Calculated properties

Compound; Space group; Method; Calculated smallest direct gap [eV]
Cs2PtH6; Fm-3m; HSE06@PBE; 4.836